1. tetragonal HfSb$_2$ (space group I4/mcm, #140): DFT (r2SCAN) net magnetic moment 0.0 μB per atom
2. monoclinic NaCs$_2$AsO$_4$ (space group P2$_1$/m, #11): DFT (r2SCAN) net magnetic moment 0.0 μB per atom
3. NaBaTeCl (space group P4/nmm): vdW-DF-cx net magnetic moment 0.0 μB per atom
4. tetragonal Ga$_5$IrU (space group P4/mmm, #123): DFT (r2SCAN) net magnetic moment 0.0 μB per atom
5. orthorhombic Nb$_2$TiON$_4$ (space group Cmc2$_1$, #36): DFT (r2SCAN) net magnetic moment 0.0 μB per atom
6. Li2IrCu (space group Pmmm): DFT (r2SCAN) (remark: the magnetic order is undecided) net magnetic moment 0.1 μB per atom
7. tetragonal PdAc$_2$Sb$_2$Te$_2$ (space group P4mm, #99): r2SCAN+rVV10 net magnetic moment 0.0 μB per atom
8. orthorhombic WRhO$_4$ (space group Cmmm, #65): r2SCAN+U net magnetic moment 0.0 μB per atom
9. hexagonal Zn$_4$Y$_3$CsTe$_2$ (space group P6$_3$/mmc, #194): DFT (r2SCAN) net magnetic moment 0.0 μB per atom
10. tetragonal InYLa$_2$ (space group P4/mmm, #123): DFT (r2SCAN) net magnetic moment 0.0 μB per atom
11. Bi4Re2O13 (space group Pc): r2SCAN+rVV10 net magnetic moment 0.0 μB per atom
12. orthorhombic ZnSr (space group Pnma, #62): r2SCAN+rVV10 net magnetic moment 0.0 μB per atom
13. rhombohedral MnNiCuTmO$_6$ (space group R3, #146): DFT (r2SCAN) (remark: 4f moments left out) net magnetic moment 0.3 μB per atom
14. orthorhombic AlHo$_2$Si$_2$ (space group Immm, #71): DFT (r2SCAN) (remark: 4f moments left out) net magnetic moment 0.0 μB per atom
15. ZrSi2-type HfSi$_2$: r2SCAN+rVV10 net magnetic moment 0.0 μB per atom
16. K2NbOBr5 (space group Imm2): optB86b-vdW net magnetic moment 0.0 μB per atom
17. orthorhombic Nb$_3$B$_4$ (space group Immm, #71): DFT (r2SCAN) net magnetic moment 0.0 μB per atom
18. orthorhombic Cs$_3$AsO$_4$ (space group Pnma, #62): r2SCAN+rVV10 net magnetic moment 0.0 μB per atom
19. cubic Pb$_2$Pd (space group Pa-3, #205): DFT (PBE) net magnetic moment 0.0 μB per atom
20. tetragonal NOClF$_4$ (space group I4/m, #87): r2SCAN+D4 net magnetic moment 0.0 μB per atom
21. hexagonal In$_2$CoTi$_3$Hf$_3$ (space group P-62m, #189): DFT (r2SCAN) net magnetic moment 0.0 μB per atom
22. trigonal AlLuF$_6$ (space group P312, #149): DFT (r2SCAN) net magnetic moment 0.0 μB per atom
23. orthorhombic CdHg$_2$Br$_6$ (space group C222, #21): r2SCAN+rVV10 net magnetic moment 0.0 μB per atom
24. orthorhombic Cs$_2$O (space group Pnnm, #58): r2SCAN+rVV10 net magnetic moment 0.0 μB per atom
25. KGa3Ge (space group I4mm): DFT (r2SCAN) net magnetic moment 0.0 μB per atom
26. rhombohedral YKRb$_2$F$_6$ (space group R-3, #148): DFT (r2SCAN) net magnetic moment 0.0 μB per atom
27. tetragonal AuVTi$_2$ (space group P4$_2$/mmc, #131): r2SCAN+rVV10 net magnetic moment 0.0 μB per atom
28. orthorhombic Tl$_3$NaSe$_4$ (space group Cccm, #66): r2SCAN+rVV10 net magnetic moment 0.0 μB per atom
29. tetragonal Bi$_3$YO$_2$S$_4$ (space group P4mm, #99): r2SCAN+rVV10 net magnetic moment 0.0 μB per atom
30. monoclinic BiPb$_3$ScTh$_3$ (space group Cm, #8): DFT (PBEsol) net magnetic moment 0.0 μB per atom
31. SiBPF10 (space group Cm): r2SCAN+rVV10 net magnetic moment 0.0 μB per atom
32. cubic Zn$_5$Li$_7$Ge$_3$ (space group P-43m, #215): DFT (PBEsol) net magnetic moment 0.0 μB per atom